- Ag1 Ga1 Te4 Zn2 [I4̄]: DD-r2SCANH with spin-orbit coupling Eg^dir − Eg (DD-r2SCANH) 0.00 eV
- Ge2AsS2 [C2/m]: r2SCAN+D4 volume per atom 24.5 A^3/atom